Calculated properties

OH-terminated α-cristobalite SiO2(101) with 4.9 single Si-OH groups per nm², band of the O-H stretch of weakly hydrogen-bonded OH bonded to Si (the lower in wavenumber of 2 such; 2 modes per cell) at the reacting site before the step O-HfCl3* + Me2NNH2 → O-HfCl2(NHNMe2)* + HCl (earlier: HfCl4 binds at O-H and loses Cl as HCl), cell area 1.6 nm² by DFT (PBEsol) → average length of the stretching bonds 0.983 Å
hexagonal boron nitride, pair made of a B-on-N antisite defect and Be on the B site (B_N–Be_B), at the measured lattice, charge 0, spin 1/2, about Cs symmetry, nucleus: N with 3 B at 1.49 Å and 1 Be at 1.92 Å, 3.6 Å from the atom with the most spin by DD-PBE0 on HSE06 geometries → a_iso(¹⁴N) 2.37 MHz, nitrogen-14 anisotropic hyperfine parameter (A∥ − a)/2 0.56 MHz, quadrupolar coupling constant C_Q for nitrogen-14 0.11 MHz, ∫(ρ↑ − ρ↓) dV over the atom's Voronoi cell 0.008 electrons
the gas-phase ligand exchange HfF4 + SiH2I2 → HfF3I + SiH2FI by r2SCAN-D4//ωB97X-D3(BJ) (remark: not checked against measurements) → H(TS) − H(separated reactants) at 298 K on the singlet (S = 0) surface 31.3 kJ/mol
initially clean β-Si3N4(10-10) surface after adsorption of 1.5 HBr molecules per nm², 1.32 nm² surface cell by rev-vdW-DF2//r2SCAN+rVV10 (remark: a rebuilt layer, which a real surface needn't reach) → ΔV_vac relative to the unmodified surface, referenced to the bulk-like potential in the slab interior -0.45 eV
reaction of WCl4F2 with HF to form WCl3F3 and HCl in the gas phase by r2SCAN-D4//ωB97X-D3(BJ) (remark: the same calculation in ωB97M-V missed its lab check on transition metals' reaction enthalpies) → ΔH_rxn at 298 K -34.2 kJ/mol
clean Ge(001)-2×1 at an in-plane strain of −3.0%, neutral Se atom on Ge's site, 1.20 nm² surface cell by rev-vdW-DF2//r2SCAN+rVV10 (remark: r2SCAN+rVV10 missed its lab check; may include the trapping of the dopant's carrier) → segregation energy to the first (top) atomic layer from the 9th (negative = energetically favored) -2.66 eV, E_seg(9→2), negative = favourable -1.52 eV, E_seg(9→3), inter-row site, negative = favourable -0.59 eV, segregation energy from the ninth to the third atomic layer (under a dimer row), negative if favourable -1.18 eV, segregation energy from layer 9 to layer 4 (between dimer rows), negative if favorable -0.36 eV, E(layer 6) − E(layer 9) -0.16 eV
amorphous 3:2:1 indium-gallium-zinc oxide, O atom (bonded to 2 Ga and 1 Zn; 3.80 Å from the defect) at an O vacancy (charge +2; the missing O was bonded to 2 In, 1 Ga and 1 Zn; nearest metals Ga at 2.0 Å, In at 2.1 Å, Zn at 2.2 Å, In at 2.2 Å and In at 3.4 Å) by r2SCAN meta-GGA (remark: not checked against measurements; a learned potential made the glass; without the cell's charged background, about 0.2 eV higher per unit of positive charge; with the core hole its sign may differ) → ΔE_B(O 1s, initial state) with respect to the pristine-film O average 0.00 eV, ΔE_B(O 1s, initial state) with respect to the same site in the defect-free cell 0.03 eV
Cu (Fm-3m), cleavage through a sheet of Cr on Cu sites in the (100) plane, 3.92 Cr per nm² or 1 per 4 primitive cells of the plane, neutral cell, cut between atomic planes 1.79 Å apart by r2SCAN meta-GGA → cleavage stress σ at an opening of 0.25 Å (unrelaxed) 17.3 GPa, cleavage stress σ at an opening of 0.45 Å (unrelaxed) 22.4 GPa, cleavage stress σ at an opening of 0.58 Å (unrelaxed) 23.1 GPa, cleavage stress σ at an opening of 0.65 Å (unrelaxed) 22.9 GPa, cleavage stress σ at an opening of 0.9 Å (unrelaxed) 20.5 GPa, cleavage stress σ at an opening of 1.4 Å (unrelaxed) 12.7 GPa
TiCl4* → TiCl3* + Cl* on Si-terminated C54-TiSi2(111) with 5.9 I/nm² preadsorbed, surface cell area 1.36 nm² by rev-vdW-DF2 (remark: this method missed its lab check on clean surfaces' barriers; the layer has a lower arrangement that the search missed; only an estimate, as no saddle converged) → reaction barrier measured from the adsorbed reactant 0.54 eV
N2O adsorbed on Ru(0001) precovered with 2.9 PF3 per nm², 1.02 nm² cell by RPBE//rev-vdW-DF2 (remark: the same calculation in rev-vdW-DF2 missed its lab check on clean surfaces; an adsorbed state may be short-lived) → change in adsorbate binding energy from the clean surface (positive = weakened, negative = strengthened) 0.30 eV
diamond-cubic germanium (Fd-3m, cubic), C-vacancy complex (C_Ge–V_Ge), at the measured lattice, charge -2, spin 1, about Cs symmetry, nucleus: Ge with 3 Ge at 2.49 to 2.52 Å, 4.19 Å from the atom with the most spin, mean of 2 alike by r2SCAN on HSE06 geometries → ∫(ρ↑ − ρ↓) dV over the atom's Voronoi cell 0.166 electrons
low-density non-crystalline InGaZnO4 (mass density 5.24 g/cm³), O atom (bonded to 2 Ga and 1 Zn; 2.44 Å from the defect) at an O vacancy with one H 2.5 Å away (charge -1; as H on metal; the missing O was bonded to 2 In and 2 Zn; the metals nearest to the vacant site are In at 1.7 Å, Zn at 1.8 Å, In at 2.1 Å, Zn at 2.3 Å and Ga at 3.4 Å) by r2SCAN meta-GGA (remark: such values missed their lab check; a learned potential made the glass; it may ionize in a larger cell; metals trap two of the electrons, and in HSE06 such forms are almost never as stable as charge +1) → C_Q(¹⁷O) 6.01 MHz, asymmetry η_Q of the quadrupole coupling tensor 0.39
NaCl-type CaO with 4 Sr substituted for Ca per 16 formula units, one quasi-random cell, stress-free, space group Fmm2, pseudocubic axes a ≤ b ≤ c, single domain at 0 K and fixed strain by DFT-LDA (remark: not checked against measurements) → differential permittivity along c averaged over fields from −1 to +1 MV/cm 17.8, induced polarization along c at 1 MV/cm 1.49 μC/cm2, dielectric energy density at an applied field of 1 MV/cm in the c direction 0.74 J/cm³
layered hexagonal (held flat) AlN with Mg on 6.25% of the cation sites and Mo on 2.08% of the cation sites, stress-free, one quasi-random Al44Mg3MoN48 cell by DFT (PBEsol) (remark: not checked against measurements) → E − E_wz 139.7 meV per formula unit
TiN(111) with a full layer of O where the next N would be and H on 1/3 of those O, band of the bend of OH bonded to three Ti (the lower in wavenumber of 2 such; 5 modes per cell), cell area 0.9 nm² by rev-vdW-DF2 (remark: such values missed their lab check in r2SCAN+rVV10; an idealized termination) → mean harmonic wavenumber weighted by IR intensity 613 cm⁻¹
HCO adsorbed on Ir(111) precovered with 3.1 acac per nm², 1.61 nm² cell, acac: acetylacetonate by rev-vdW-DF2 (remark: the layer rearranges into a lower form than its reference; the layer has a lower arrangement that the search missed; the search may have missed a lower arrangement of the layer) → net QTAIM charge on the adsorbate -0.35 e, ΔΦ_ads -0.11 eV, highest unscaled harmonic adsorbate frequency ω_max 2901 cm⁻¹
Sn at the coincidence interface of Mo(110) with Ru(0001), one solute atom per 1.05 nm², matched at 15:16 surface cells, rotated by 24.7°, Ru strained by 3% and 0.9% by RPBE (remark: not checked against measurements; an idealized interface, with no sites tried inside the Ru) → lowest segregation energy, referenced to a substitutional site in bulk Mo (negative values favour segregation) -0.46 eV
planar-constrained hexagonal h-ZnO with 4.17% of the cations replaced by Li and 4.17% by Y, fully relaxed, single Zn44Li2Y2O48 SQS by HSE06 on r2SCAN+rVV10 geometries (remark: not checked against measurements) → E − E_wz 106.5 meV per formula unit
Si(100)-(2×1), with one H on each dimer atom, reaction Si-H* + SiH2(NMe2)2 → Si-SiH2(NMe2)* + HNMe2 (ligand exchange on a hydrogen-ended surface), 1.18 nm² cell by HSE06-D3(BJ)//r2SCAN+rVV10 with a ωB97M-V cluster correction (remark: not checked against measurements) → ΔE_ads of the pre-reaction complex (negative when bound) -0.63 eV, energy of the separated products relative to the separated reactants 0.24 eV
hydroxyl-covered monoclinic HfO2(-111) with OH densities of 2.3 nm⁻² (terminal) and 2.3 nm⁻² (bridging), surface Hf atom (bonded to 6 O, and to N of the adsorbate; 1.5 Å below the adsorbate-free surface's top heavy atom; one of 2 alike) beside the adsorbed product of the step O-Hf(NEtMe)3* + O → O-Hf(NEtMe)2(NMeCHMe)* + OH (earlier: Hf(NEtMe)4 binds at O-H and loses NEtMe as HNEtMe), surface concentration Γ = 0.76 nm⁻² by PBEsol ΔSCF on r2SCAN+rVV10 geometries (remark: its lab check passed, but had no case like this; its calibration, in a metal, may not carry over; the product may have lower forms; less sure, as electrons probably drifted into a level that the hole pulls down; less sure for a transition metal in a compound) → Hf 4f7/2 BE (vs. E_vac of the adsorbate-free surface, one-point calibration to experiment) 21.09 eV
aqueous cleavage of the Ge-Ge bond of GeH3-GeH3 (a cluster model of germanium) by water (helped by H3PO4), direct reaction in 1 M etchant without forming an adduct, 3 extra explicit solvent waters by PBE0-D3(BJ)/SMD//B3LYP-D4 (remark: this method missed its lab check; ωB97M-V's barriers for Ge and SiGe are far above those from measured etch rates) → Gibbs free energy barrier at 25 °C (largest rise from the reactants or any preceding minimum) 171.3 kJ/mol, log10(k_Eyring/s⁻¹) per bond at 25 °C with 1 mol/L etchant -17.2
Re substituting for Ta in amorphous Ta50Si20N30, averaged over the different sites by r2SCAN meta-GGA (remark: a learned potential made the glass) → Bader charge on the Re atom -0.11 e, V_B(Re) 18.1 Å3, magnetic moment on Re 0 μB, first-neighbour distance of the Re atom 2.10 Å
Hf0.5Zr0.5O2 in the tetragonal P42/nmc phase with 1.56% anion-site C substitution and compensating vacancies on 1.56% of the O sites, fully relaxed, single Hf16Zr16CO62 SQS by DFT (PBEsol) (remark: not checked against measurements; the cell is held, and may deform if free) → direction-averaged optical permittivity 5.51
shorted metal-ferroelectric-metal structure of Pca2_1 ZrO2(001) with W(110) as top and bottom electrodes, 10 cation monolayers, bcc tungsten epitaxially strained to the film, atomically sharp interfaces, single domain, P measured from cubic fluorite by TASK on r2SCAN+rVV10 geometries (remark: the same calculation in r2SCAN+rVV10 missed its lab check; includes any change in the interface's bonding) → change in electron barrier height on polarisation reversal (pointing away from the electrode minus towards it) -0.32 eV
amorphous 1:2:1 indium-gallium-zinc oxide, O atom (bonded to 1 In and 2 Ga; 3.44 Å from the defect) at an O vacancy holding one H (charge -1; as H on metal; the missing O was bonded to 1 In, 1 Ga and 1 Zn; nearest metals Zn at 1.7 Å, Ga at 1.9 Å, In at 2.6 Å, Ga at 3.0 Å and Ga at 3.4 Å) by r2SCAN meta-GGA (remark: such values missed their lab check; a learned potential made the glass; it may ionize in a larger cell; metals trap two of the electrons, and in HSE06 such forms are almost never as stable as charge +1) → C_Q(¹⁷O) 5.09 MHz, asymmetry η_Q of the quadrupole coupling tensor 0.14
non-crystalline Al2O3 layer over a non-crystalline In3GaZn2O8 underlayer, O atom (bonded to 1 H at 1.00 Å, 1 Zn at 1.97 Å, 1 Ga at 2.02 Å and 1 In at 2.35 Å; bonded to the added H; 1.6 Å into the amorphous In3GaZn2O8 from the interface) at an O vacancy with added H (charge +3; 0.9 Å into the amorphous In3GaZn2O8 from the interface) in a stack by HSE06 hybrid DFT (remark: one small model of the interface; includes a wider rearrangement of the stack; atoms move off their sites; the passivant doesn't stay bonded at the defect) → IAO atomic charge of oxygen in the electronic ground state -0.85 e
zinc-blende gallium phosphide (F-43m, cubic), pair made of Mg on the Ga site and a missing P atom (Mg_Ga–V_P), charge -3, spin 1/2, about Cs symmetry, nucleus: P with 4 Ga at 2.36 to 2.38 Å, 6.27 Å from the atom with the most spin, mean of 2 alike by DD-PBE0 on HSE06 geometries (remark: the isotropic part lacks core polarization) → A_iso(³¹P) 38.7 MHz, ³¹P dipolar HFC A_dip (A∥ = A_iso + 2A_dip) 6.99 MHz
gaseous Ti(NEtMe)3, name: tris(ethylmethylamido)titanium by G0W0@ωB97X-D3(BJ)//ωB97X-D3(BJ) (remark: not checked against measurements) → BE of occupied level 13 (levels counted from the highest, degeneracies grouped) 14.3 eV, BE of occupied level 14 (levels counted from the highest, degeneracies grouped) 14.4 eV, BE of occupied level 15 (levels counted from the highest, degeneracies grouped) 15.0 eV, BE of occupied level 16 (levels counted from the highest, degeneracies grouped) 15.4 eV, BE of occupied level 17 (levels counted from the highest, degeneracies grouped) 15.5 eV, BE of occupied level 18 (levels counted from the highest, degeneracies grouped) 15.9 eV
amorphous oxide of Ga and Zn in the atomic ratio 2:1, H atom (of a hydroxyl; nearest O at 0.984 and 1.72 Å; its O has Ga at 1.91 Å (which has 5 O), Zn at 1.93 Å (4 O)) at interstitial H (charge +1; as a hydroxyl; nearest metals Ga at 2.4 Å, Ga at 2.5 Å, Zn at 2.5 Å, Ga at 2.6 Å and Ga at 3.4 Å) by LAK on r2SCAN geometries (remark: such values missed their lab check, which had only other elements; a learned potential made the glass; includes a lasting rearrangement of the glass) → C_Q(²H) 0.228 MHz, asymmetry η_Q of the quadrupole coupling tensor 0.04
Hf(NH2)F2* dissociation to Hf(NH)F2* + H* on the HfN(100) surface exposing both Hf and N by r2SCAN+rVV10//rev-vdW-DF2 (remark: this method puts whole depositions too far uphill) → reaction energy E_rxn, non-interacting separate adsorbates -0.35 eV
wurtzite aluminum nitride (P63mc, hexagonal), pair made of Ti on the Al site and H in an interstitial position (Ti_Al–H_i), charge -2, spin 1, about Cs symmetry, nucleus: N with 3 Al at 1.81 to 1.84 Å and 1 Ti at 2.19 Å, 2.19 Å from the atom with the most spin by r2SCAN on HSE06 geometries (remark: in a test radical the isotropic part was over 25% off the all-electron value) → a_iso(¹⁴N) -0.98 MHz, nitrogen-14 anisotropic hyperfine parameter (A∥ − a)/2 -0.50 MHz
P-4m2 phase of Si3Ge with bismuth substituted for 1.56% of its germanium atoms (1.9×10²⁰ dopants per cm³), ordered alloy phase, periodic dopants in the neutral charge state, undoped r2SCAN lattice vectors, spin-orbit effects omitted by r2SCAN meta-GGA (remark: the same calculation in HSE06 missed its lab check; the sampled k-points may miss some valleys) → m*_e,opt of the undoped host at matched carrier density with jellium compensation 0.451 mₑ, unscreened free-carrier plasma energy of the undoped crystal with as many electrons and a uniform neutralising background 0.759 eV